Simulation summary

K3Nb3O6(BO3)2 in P31m / r2SCAN / Kurtz–Perry effective second-harmonic generation coefficient dKP: 8.87 pm/V / maximum second-order NLO coefficient d for co-polarized fundamental and SH waves: 16.8 pm/V / Miller coefficient: 0.305 pm/V
orthorhombic barium metatitanate, p-type carriers / HSE06 with spin–orbit coupling / thermopower at 900 K for a doping level of 1e+18 cm⁻³: 825 μV/K / thermopower at 900 K for a doping level of 1e+19 cm⁻³: 627 μV/K / thermopower at 900 K for a doping level of 1e+20 cm⁻³: 429 μV/K / thermopower at 900 K for a doping level of 1e+21 cm⁻³: 234 μV/K
Ta4GaC3 in P6_3/mmc / r2SCAN / ħω_max: 85 meV
Ba4SiAs4 in P-43n / r2SCAN+rVV10 / F_vib(50 K): 22 meV/atom / F_vib(100 K): 16 meV/atom / F_vib(200 K): -11 meV/atom / F_vib(298 K): -49 meV/atom / F_vib(600 K): -211 meV/atom / F_vib(1000 K): -484 meV/atom
defect chalcopyrite ZnGa2Te4 in I-4 / r2SCAN+rVV10 / one-dimensional rms displacement of Zn atoms at 298 K: 0.123 Å / one-dimensional rms displacement of Ga atoms at 298 K: 0.112 Å / one-dimensional rms displacement of Te atoms at 298 K: 0.108 Å
Bi2B8O15 (bismuth octaborate) in P-1, n-type conduction / r2SCAN with spin–orbit coupling (remark: The electrons are so heavy that they may hop rather than move in bands, which the calculation assumes) / thermopower at 600 K for a doping level of 1e+18 cm⁻³: -749 μV/K / thermopower at 600 K for a doping level of 1e+19 cm⁻³: -551 μV/K / thermopower at 600 K for a doping level of 1e+20 cm⁻³: -352 μV/K / thermopower at 600 K for a doping level of 1e+21 cm⁻³: -152 μV/K
Ba(PF6)2 (barium hexafluorophosphate) in P-4m2 / r2SCAN+rVV10 / average volume per atom: 14.7 Å3/atom
Be2Si2As3P in C2, p-type carriers / HSE06 with spin–orbit coupling / thermopower at room temperature for a doping level of 1e+18 cm⁻³: 450 μV/K / thermopower at room temperature for a doping level of 1e+19 cm⁻³: 262 μV/K / thermopower at room temperature for a doping level of 1e+20 cm⁻³: 116 μV/K / thermopower at room temperature for a doping level of 1e+21 cm⁻³: 41 μV/K
Ba(NH3)(BH4)2 in Pnma / r2SCAN / F_vib(50 K): 211 meV/atom / F_vib(100 K): 209 meV/atom / F_vib(200 K): 202 meV/atom / F_vib(298 K): 191 meV/atom / F_vib(600 K): 135 meV/atom / F_vib(1000 K): 24 meV/atom
MgHfNi2Bi2 in I-42d, n-type conduction / HSE06 with spin–orbit coupling / thermopower at 600 K for a doping level of 1e+18 cm⁻³: 10 μV/K / thermopower at 600 K for a doping level of 1e+19 cm⁻³: -251 μV/K / thermopower at 600 K for a doping level of 1e+20 cm⁻³: -292 μV/K / thermopower at 600 K for a doping level of 1e+21 cm⁻³: -119 μV/K
AgCuCdSnSe4 in I-4 / r2SCAN with spin–orbit coupling (remark: The undoped crystal's own electrons and holes change the coefficient by 10 μV/K or more up to 10¹⁹ per cm³ at 300 K, up to 10²⁰ at 600 K and up to 10²⁰ at 900 K, and the second set's often at heavier doping and lower temperature too. Those values, of which some even have their sign reversed, hang on the gap, and on giving electrons and holes the same relaxation time. r2SCAN usually makes a gap too narrow. HSE06 gives these bands a gap of 0.56 eV) / relaxation-time-normalized electrical conductivity of the undoped crystal parallel to the a axis at room temperature: 0.51 ×10¹⁸ per Ω m s / relaxation-time-normalized electrical conductivity of the undoped crystal parallel to the a axis at 600 K: 1.5 ×10¹⁸ per Ω m s / relaxation-time-normalized electrical conductivity of the undoped crystal parallel to the a axis at 900 K: 3.0 ×10¹⁸ per Ω m s / σcc/τ at zero doping and T = 300 K: 0.32 ×10¹⁸ per Ω m s / σcc/τ at zero doping and T = 600 K: 1.1 ×10¹⁸ per Ω m s / σcc/τ at zero doping and T = 900 K: 2.3 ×10¹⁸ per Ω m s
FeZrTe in F-43m / r2SCAN / one-dimensional rms displacement of Fe atoms at 298 K: 0.063 Å / one-dimensional rms displacement of Zr atoms at 298 K: 0.063 Å / one-dimensional rms displacement of Te atoms at 298 K: 0.062 Å
BaCaCdSb2 in Cmc2_1 / r2SCAN+rVV10 / √⟨u_a²⟩ of Cd at 298 K: 0.107 Å / root-mean-square displacement of cadmium atoms along b at 298 K: 0.114 Å / square root of the c-axis mean-square displacement (MSD) of Cd at 298 K: 0.128 Å / √⟨u_a²⟩ of Sb at 298 K: 0.093 Å / root-mean-square displacement of antimony atoms along b at 298 K: 0.101 Å / square root of the c-axis mean-square displacement (MSD) of Sb at 298 K: 0.111 Å
LaSeF (lanthanum fluoroselenide) in P6_3/mmc / r2SCAN / one-dimensional rms displacement of La atoms at 298 K: 0.079 Å / one-dimensional rms displacement of Se atoms at 298 K: 0.090 Å / one-dimensional rms displacement of F atoms at 298 K: 0.098 Å
RbMnF4·H2O in C2/c / r2SCAN+U / upper limit of the phonon spectrum: 3641 cm^-1 / highest LO phonon frequency at Γ: 3641 cm^-1 / mean phonon frequency: 585 cm^-1 / ΘD from the first moment of the phonon DOS: 1123 K / maximum phonon gap width Δω_max: 1886 cm^-1 / zero-point vibrational energy: 108.8 meV/atom
Hf3B4 in Immm / PBEsol with spin–orbit coupling / superconducting Tc for a Coulomb pseudopotential of 0.10: 0.00 K / superconducting Tc for a Coulomb pseudopotential of 0.16: 0.00 K